Compound	Symmetry	Case	Theory	Remark	Result
Ta3Mo(010) slab	Immm	9.2-Å-thick slab	HSE06 hybrid DFT	doubtful: it includes the strain energy of another functional's geometry	surface energy per unit area 2.79 J/m^2
CdHg2SSe2	Cmc21	(100) surface, 19.2 Å film	HSE06 hybrid DFT	-	calculated lowest direct bandgap 1.187 eV
BaSrCa6Se8	Imm2	-	r2SCAN meta-GGA	-	conduction-band effective mass 0.41 m0
CaHfO3(11-20) slab	R-3	5.5-Å-thick slab	HISS	doubtful: it includes the strain energy of another functional's geometry	surface energy per unit area 1.34 J/m^2
Cs4ZnAs2	R-3m	-	r2SCAN meta-GGA	-	volume 45.9 Å³/atom
HgZn2S2Te	P3m1	P on the Te site (P_{Te}) (next to 4 Zn), 1 in every 8 substituted	DFT-LDA	doubtful	total magnetic moment per cell 0.000 Bohr magnetons; largest single-site spin moment (m_max) 0.000 Bohr magnetons
RhCoNiAl3(110) slab	P4mm	4.1-Å-thick slab	BEEF-vdW	-	magnetic moment per atom 0.00 μ_B/atom
InSn2Te3(11-20) slab	P-3m1	8.8-Å-thick slab	r²SCAN+SOC	-	calculated band-gap energy 0.26 eV
ZnTe	F-43m	Mn on the Zn site (Mn_{Zn}), 1 in every 16 substituted	r2SCAN meta-GGA	-	total magnetic moment per cell 5 Bohr magnetons; largest single-site spin moment (m_max) 4.482 Bohr magnetons
Ti5Co2	P-1	Ta on the Ti site (Ta_{Ti}) (12-fold site), 1 in every 20 substituted	PET-OMAD-S (machine-learned potential)	-	substitution energy E_sub 0.39 eV
Fe4Pd4Ni5	-	(100) thin film, approximately 9 Å thick, indexed in the ordered unit cell, with Co on the outermost Fe sites	DFT (PBEsol)	-	mean density of states in a window of roughly ±0.2 eV centred on E_F 1.110 states/eV per atom; DOS spin polarization near E_F -73.12 %; largest single-site spin moment (m_max) 3.155 Bohr magnetons
HfPt2(100) slab	I4/mmm	8.6-Å-thick slab	r2SCAN meta-GGA	-	vacuum work function 4.12 eV
Cs2NaTiF6(110) slab	Fm-3m	12.3-Å-thick slab	HSE06 hybrid DFT	-	ionization potential (IP) 4.19 eV
LaAuZn2Ge	I4mm	-	DFT (PBEsol)	-	compression modulus 93 GPa
InWO4F	C2/m	N on the O site (N_{O}) (site 1 of 3), 1 in every 16 substituted	N12-SX	-	calculated widest band gap in the vicinity of the Fermi level 3.049 eV; calculated energy of the lowest unoccupied state relative to the highest occupied state 2.222 eV; total magnetic moment per cell 1 Bohr magnetons; largest single-site spin moment (m_max) 0.574 Bohr magnetons
ZrS2Br2	-	Cl on the Br site (Cl_{Br}) in a sheet, Cl doping level: 6.25%	r2SCAN meta-GGA	doubtful: the result may have an error that comes from the set-up or the analysis	CBM depth below vacuum 4.56 eV
V7Rh(100) slab	I4/mmm	10.4-Å-thick slab	r2SCAN meta-GGA	-	average nearest-neighbor distance 2.499 Å; film thickness measured between the outermost atomic centers 8.396 Å; minimum interatomic distance 2.427 Å
CsAgCdTe2	I-4m2	Al on the Cd site (Al_{Cd}), 1 in every 5 substituted	r2SCAN meta-GGA	-	calculated widest band gap in the vicinity of the Fermi level 1.355 eV; calculated energy of the lowest unoccupied state relative to the highest occupied state 0.000 eV
Cr5S8	C2/m	O on the S site (O_{S}) (site 2 of 3), 1 in every 16 substituted	HSE06 hybrid DFT	not the ground state	mean density of states in a window of roughly ±0.4 eV centred on E_F 0.116 states/eV per atom; DOS spin polarization near E_F 89.72 %; total magnetic moment per cell 28 Bohr magnetons; largest single-site spin moment (m_max) 3.003 Bohr magnetons
Ba2CuPoO6	Fm-3m	P on the Po site (P_{Po}), 1 in every 4 substituted	BLYP	doubtful: it includes the strain energy of another functional's geometry	substitution energy E_sub -3.90 eV
Sc2Pd2Sn	P4/mbm	-	rev-vdW-DF2	-	mean density of states in a window of roughly ±0.2 eV centred on E_F 0.535 states/eV per atom
Zr3GaN	Cmcm	-	MACE-MPA-0 (machine-learned potential)	-	volume 17.0 Å³/atom
BaPbCa2SbBiS	I4mm	-	DFT-LDA	-	volume 31.8 Å³/atom
SrZnOTe	P2_1	In on the Zn site (In_{Zn}), 1 in every 8 substituted	HSE06 hybrid DFT	-	lattice constant a 4.261 Å; lattice constant b 6.484 Å; cell parameter along the c axis 7.359 Å; mean dopant–neighbour distance over the 2 closest atoms 2.255 Å; ΔV_atom/V_atom 1.961 %
Y2HfN3(11-20) slab	P-3m1	10.0-Å-thick slab	HSE06 hybrid DFT	-	mean density of states in a window of roughly ±0.2 eV centred on E_F 0.336 states/eV per atom
Zr3C2O(010) slab	C2/m	9.8-Å-thick slab	HSE06 hybrid DFT	-	vacuum work function 2.56 eV
ZrCoZn4	Pmma	-	r²SCAN+rVV10	-	mean density of states in a window of roughly ±0.4 eV centred on E_F 0.458 states/eV per atom
MgMnRhPt	-	(110) thin film, roughly 9 Å in thickness, outermost Mg sites occupied by Zn	HSE06 hybrid DFT	-	vacuum work function 4.56 eV
TaW2MoS8	P1	-	rVV10	-	mean density of states in a window of roughly ±0.4 eV centred on E_F 0.276 states/eV per atom
Ag3Cu7(110) slab	P4/mmm	4.0-Å-thick slab	r²SCAN+rVV10	-	vacuum work function 4.55 eV
MoGe2(0001) slab	P6_222	13.5-Å-thick slab	LAK	doubtful: it includes the strain energy of another functional's geometry	surface energy per unit area 1.25 J/m^2
Zr2MoSi6(001) slab	C222	20.0-Å-thick slab	DFT-LDA	doubtful: it includes the strain energy of another functional's geometry	surface energy per unit area 2.01 J/m^2